[rev-vdW-DF2//r2SCAN+rVV10] AlCl₃ adsorption complex on hydroxylated m-HfO₂(1̄11) (2.3 terminal OH/nm², 2.3 bridging OH/nm², 2.3 H₂O/nm²), coverage 0.76 per nm², intact (remark: not checked against measurements; counts from the monomer, though the vapour can be largely dimers; a bond of the surface opens): adsorption energy, defined as E(adsorbate/surface) − E(surface) − E(free adsorbate) = -2.56 eV
[r2SCAN ΔSCF on r2SCAN+rVV10 geometries] clean m-ZrO₂(1̄11), N atom (in C2H6N; bonded to 2 C, and to Zr of the surface) of reacted Zr(NMe2)4 (split into C6H18N3Zr (on O and Zr) and C2H6N (on Zr)), coverage 0.75 per nm² (remark: not checked against measurements; other products may be lower): N 1s core-level shift relative to N bonded to 2 C and Zr in gas-phase Zr(NMe2)4 = -0.66 eV, ΔE_initial(N 1s) relative to N bonded to 2 C and Zr in Zr(NMe₂)₄(g) = 0.43 eV, final-state (screening) part of the N 1s shift (relative to N bonded to 2 C and Zr in gaseous Zr(NMe2)4) = -1.09 eV
[r2SCAN + Boltzmann transport with a constant mean free path] tr6-calcium digermanide, r2SCAN structure (remark: this method missed its lab check; the mean Hall coefficient's sign depends on the scattering that is assumed): normal Hall coefficient at 295 K (low field along a, negative for n-type conduction) = -57.9 ×10⁻¹⁰ m³/C, weak-field ordinary Hall constant at 295 K for a c-axis field (positive if hole-like) = -60.7 ×10⁻¹⁰ m³/C, orientationally averaged weak-field ordinary Hall coefficient at 295 K = -58.8 ×10⁻¹⁰ m³/C
[r2SCAN-D4//PBE0-D3(BJ)] the gas-phase reaction Sr(C5Me5)2 + HF → Sr(C5Me5)F + C5Me5H (remark: not checked against measurements; the saddle lies below the separated products; the reactants first form a complex; the barrier from the reactants' complex may be much higher): ΔH^‡ at 298 K for one step, referenced to isolated reactants = -70.7 kJ mol⁻¹
[PBEsol on r2SCAN geometries] copper [Fm3̄m], vacancy-mediated Ni diffusion, on Cu's site, paired with a vacancy of Cu (remark: the same calculation in r2SCAN missed its lab check on differences between solutes): diffusion activation energy at the equilibrium vacancy concentration = 2.43 eV, diffusion activation energy at constant vacancy concentration = 1.18 eV
[detailed balance with unit sticking on rev-vdW-DF2] CH3C(CH2)OH adsorbed on Si-terminated MnP-type RhSi(011) (axes b < a < c) (remark: this method missed its lab check on binding energies): log10 of the desorption rate constant in s⁻¹ at 200 °C = 5.6, log10 of the desorption rate constant in s⁻¹ at 300 °C = 7.6, log10 of the desorption rate constant in s⁻¹ at 400 °C = 8.9
[rev-vdW-DF2] adsorbed Al(CH₃O)I₂ on Al-terminated Al₃Ta(110): minimum adsorbate–surface Al–Ta distance = 2.71 Å, shortest adsorbate-surface Al-Al bond length = 2.79 Å, minimum adsorbate–surface O–Al distance = 1.89 Å, minimum adsorbate–surface I–Al distance = 2.91 Å, r(C–H) within the adsorbate = 1.10 Å, r(Al–O) within the adsorbate = 1.85 Å
[DFT-HSE06] wurtzite AlN with Mg on 4.17% of the cation sites and O on 4.17% of the anion sites, stress-free, one quasi-random Al46Mg2N46O2 cell: √(C_33^D/ρ) = 10.96 km/s
[harmonic transition-state theory on rev-vdW-DF2] the reaction Ti(N(CH3)2)(NH2)(Cp)* → Ti(NH2)(Cp)* + N(CH3)2* on N/Ti-terminated TiN(100) (remark: this method missed its lab check on barriers): base-10 logarithm of the forward reaction rate constant in s⁻¹ at 200 °C = -3.0, base-10 logarithm of the forward reaction rate constant in s⁻¹ at 300 °C = -0.2, base-10 logarithm of the forward reaction rate constant in s⁻¹ at 400 °C = 1.8, log10 k_b (s⁻¹ per site, unit coverages) at 300 °C = 6.7
[RPBE ΔSCF on r2SCAN+rVV10 geometries] bare C54-TiSi2(001), surface Ti atom (bonded to 4 Si, and to O of the adsorbate; 0.2 Å above the adsorbate-free surface's top heavy atom) beside reacted O3 (split into 3 × O (on Si and Ti)), coverage 0.64 per nm² (remark: its lab check passed, but had no case like this; the thin slab distorts; the surface is metastable, as it has a lower form; its calibration, in a metal, may not carry over; other products may be lower): Fermi-referenced Ti 2p3/2 XPS binding energy calibrated to a single measured peak = 454.45 eV
[harmonic transition-state theory on RPBE//rev-vdW-DF2] cyclo[C(CH₂CH₃)(SiH)CHCHCHCH]* → EtCp* + SiH* on Ni/Si-terminated NiSi(111): log10 k_b (s⁻¹ per site, unit coverages) at 300 °C = 1.2
[HSE06-D3(BJ)//r2SCAN+rVV10] amorphous SiO₂ with 4.1 OH/nm², reaction O-SiH2(NEt2)* + H2O → O-SiH2(OH)* + HNEt2 (co-reactant's ligand exchange; following O-H* + SiH2(NEt2)2 → O-SiH2(NEt2)* + HNEt2; the grafted Si is bonded to one O of the surface), 1.45 nm² cell (remark: not checked against measurements; one patch of a glass that a learned potential made): reactant adsorption energy (negative if bound) = -0.40 eV, ΔE_rxn from the separated reactants to the separated products = -0.22 eV
[transition-state theory on ωB97M-V//r2SCAN+rVV10] a-Si₃N₄ slab terminated by NH₂ (4.3 nm⁻²) and NH (4.3 nm⁻²), reaction N-H* + Hf(NMe2)4 → N-Hf(NMe2)3* + HNMe2 (Hf(NMe2)4 = tetrakis(dimethylamido)hafnium) at a full inhibitor layer of HCOOH (bound by HCOOH + NH2* → CHO2* + NH3; 4.3 per nm²), less one molecule per cell,, 1.16 nm² cell, gas at 10 Pa (remark: not checked against measurements; an unconfirmed saddle; its edge-sharing tetrahedra may be unusually reactive; one patch of a glass that a learned potential made; the slab has a lower form; with estimated vibrations): Arrhenius activation energy of the surface reaction starting from the adsorbed state at 250 °C = 0.67 eV, log10 k_fwd (k_fwd in s⁻¹, adsorbed reactant) at 250 °C = 6.6, log10(k_−1/s⁻¹) for the reverse step at 250 °C = 7.9, log10 of the reaction probability per impingement at T = 250 °C = -4.9
[HSE06//r2SCAN+rVV10] Si(111):H (one H per top Si atom) after 5.2 nm⁻² of the H is displaced by Cl, removal of one surface atom as SiCl2(g), 1.15 nm² cell (remark: not checked against measurements; an upper bound): removal energy of the most easily removed site found, with surface species providing any ligands = 5.75 eV
[r2SCAN+rVV10] polar Pca2₁ phase of Hf₀.₅Zr₀.₅O₂ with 6.25 cat.% Y and compensating vacancies on 1.56% of O sites, (111) film at +1% biaxial strain, one quasi-random Hf15Zr15Y2O63 cell, uniform polarization reversal with the polar and spacer layers swapping roles (remark: not checked against measurements): energy barrier to polarisation reversal, ΔE_b = 40.6 meV per formula unit, ΔE(reversed − initial), same dopant site occupancy = 13.8 meV per formula unit, half the switched polarization along c = 46.0 μC/cm2, P_s along the film normal = 26.4 μC/cm2
[r2SCAN-D4//ωB97X-D3(BJ)] the gas-phase protolysis SiH2Cl2 + HN(CH3)2 → SiH2ClN(CH3)2 + HCl: enthalpy change of the reaction at 298 K = 22.7 kJ mol⁻¹
[r2SCAN with HSE06 band edges] tetragonal barium titanate, Ge incorporated on the Ba sublattice (remark: the perfect host is probably unstable at 0 K; a charge may not be stable; the host's gap is unsure): (+2/+1) thermodynamic transition level above the valence band edge = 1.53 eV, (+2/+1) thermodynamic transition level below the conduction band edge = 1.78 eV, (+1/0) thermodynamic transition level above the valence band edge = 1.74 eV, (+1/0) thermodynamic transition level below the conduction band edge = 1.57 eV
[r2SCAN-D4//PBE0-D3(BJ)] gas-phase reaction GeMe(NMe2)3 → Ge(NMe2)3 + Me: bond dissociation enthalpy (BDE) at 298 K = 277.4 kJ mol⁻¹
[HSE06 on r2SCAN geometries] a-InGaZnO (In:Ga:Zn = 1:3:2), Ga atom (bonded to 4 O; 3.73 Å from the defect) at interstitial H (charge -1; as a hydroxyl; nearest metals Ga at 2.4 Å, In at 2.7 Å, In at 2.8 Å, Ga at 3.1 Å and Zn at 3.4 Å) (remark: such values missed their lab check; a learned potential made the glass; metals trap two of the electrons, and in HSE06 such forms are almost never as stable as charge +1): ⁷¹Ga C_Q = 12.6 MHz
[DFT-r2SCAN] rutile magnesium fluoride [P4₂/mnm], Mo incorporated on the Mg sublattice: d_min(Mo–F), q = +2 = 1.94 Å, distance of the Mo atom from the lattice site, charge +2 = 0.00 Å, d_min(Mo–F), q = +1 = 2.05 Å, distance of the Mo atom from the lattice site, charge +1 = 0.01 Å, d_min(Mo–F), q = 0 = 2.09 Å, distance of the Mo atom from the lattice site, charge 0 = 0.00 Å
[optB88-vdW//PBE0-D3(BJ)] gas-phase reaction Al(C2H5)2F → AlH(C2H5)F + C2H4 (remark: the same calculation in ωB97M-V missed its lab check on main-group barriers): enthalpy barrier at 298 K for one step = 120.0 kJ mol⁻¹
[LAK on r2SCAN geometries] amorphous InGaZnO4, O atom (bonded to 3 In; 3.83 Å from the defect) at interstitial H (charge -1; as H on metal; nearest metals Ga at 1.8 Å, In at 2.0 Å, Zn at 2.3 Å, Ga at 2.9 Å and In at 3.2 Å) (remark: such values missed their lab check; a learned potential made the glass; usually not the lowest form at this charge; includes a lasting rearrangement of the glass): oxygen-17 quadrupolar coupling C_Q = 4.32 MHz
[a collision-limit estimate on ωB97M-V//PBE0-D3(BJ)] the gas-phase reaction W(nPr)Cl5 → WCl5 + nPr (remark: not checked against measurements; spin-orbit coupling is treated only roughly): common logarithm of an upper bound on the high-pressure-limit rate constant in s⁻¹ at 200 °C = 10.5, common logarithm of an upper bound on the high-pressure-limit rate constant in s⁻¹ at 300 °C = 12.2
[r2SCAN+rVV10] the 180° domain wall on (21-30) in wurtzite ZnO, an IDB* with a kink every 2½ cells, whose step moves those kinks, at +3% biaxial strain across the polar axis (remark: not checked against measurements; small changes of the gap are unreliable): computed E_g (of a single domain, on the supercell's k-mesh) = 1.24 eV, computed E_g (with the walls, on the supercell's k-mesh) = 1.23 eV, upward shift of the valence band top from its single-domain position = 0.02 eV, CBM relative to the single-domain CBM = 0.01 eV
[r2SCAN+rVV10//rev-vdW-DF2] CH₂C(C)CH* → CH₂CC* + CH* on Al-terminated RuAl(100) (remark: the same calculation in rev-vdW-DF2 missed its lab check): barrier height from the adsorbed reactant to the transition state = 1.20 eV
[LC-ωPBE-D3(BJ)/SMD//B3LYP-D4] the aqueous oxidation of the Si-Si bond of Si(SiH3)F2-SiH3 (a cluster model of silicon) by H2O2 with HF, 3 further explicit waters, etchant at 1 mol/L, its parts already together, multistep oxidation (remark: this method missed its lab check): relative Gibbs energy of the pre-reactive complex (25 °C, separated reactants as zero) = 27.4 kJ mol⁻¹, G(adduct intermediate) − G(separated reactants) at 25 °C = 40.5 kJ mol⁻¹, second transition-state free energy at 25 °C for silicon–oxygen bond formation with hydrogen transfer and cleavage of the Si–Si and O–O bonds, referenced to infinitely separated reactants = 83.8 kJ mol⁻¹, Gibbs free energy of the product complex relative to the separated reactants at 25 °C = -528.5 kJ mol⁻¹
[DFT-HSE06] regular gallium-oxygen bond near the interface of amorphous Al₂O₃ on amorphous In₃GaZn₂O₈, 0.4 Å into the amorphous Al2O3 from interface 1, total charge 0, reaction: Ga-O + NH3 → Ga-NH2 + H-O (remark: one path at one site in one model; a doubtful saddle; no saddle lies above both ends; not checked against measurements): forward activation energy = 1.56 eV
[ωB97M-V//ωB97X-D3(BJ)] gaseous WO2(NMe2), name: (dimethylamido)dioxotungsten (remark: not checked against measurements): VIE = 8.80 eV, AIE = 8.24 eV, EA_v = 1.65 eV, EA (adiabatic) = 1.80 eV, anion VDE = 1.89 eV
[LC-ωPBE-D3(BJ)/SMD//B3LYP-D4] aqueous oxidation of the Si-H bond of Si(OSiH3)3-H (a cluster model of silicon's native oxide) by peracetic acid with HF, 3 further explicit waters, etchant at 1 mol/L, its parts already together, multistep oxidation (remark: this method missed its lab check; in ωB97M-V/SMD it lies below a neighboring minimum, so is no barrier from that side): ΔG at 25 °C from the separated reactants to the first transition state (Si–O bond formation with hydrogen transfer) = 73.1 kJ mol⁻¹
[RPBE + harmonic transition-state theory on rescaled rev-vdW-DF2 geometries and vibrations] inward diffusion of H at the Al/Ni-terminated NiAl(110) surface, 1.4 H atoms/nm², from its most stable site up to 2.15 Å deep to that 2.15 to 4.3 Å deep, no tunneling (remark: not checked against measurements): base-10 logarithm of the rate constant in s⁻¹ at 200 °C = 6.7, base-10 logarithm of the rate constant in s⁻¹ at 300 °C = 7.8, base-10 logarithm of the rate constant in s⁻¹ at 400 °C = 8.6
[PBE0-D3(BJ)] gaseous TaFCl4: permanent electric dipole moment = 0.13 D, HOMO eigenvalue = -9.35 eV, computed E_LUMO − E_HOMO = 6.04 eV, E_ZPVE = 19.5 kJ mol⁻¹, S°(298 K) = 395 J/(mol K), strongest IR band position (harmonic) = 412 cm⁻¹
[DFT-r2SCAN] vanadium aluminum carbide [P6₃/mmc], vacancy-mediated Cu diffusion, on Al's site, paired with a vacancy of Al (remark: this method missed its lab check; diffusion in real samples may be far faster): E_a for diffusion, equilibrium c_v, vs. bulk Al = 3.97 eV